the (100) Mo₈WTa₂ surface (C2/m, #12) (slab thickness = 15.5 Å) was studied in DFT-PBEsol, where its work function equals 4.10 eV.
The (100) surface of MgPtIn (I4mm) (5.2 Å film) was studied in hybrid DFT (HSE06), where its work function equals 4.08 eV.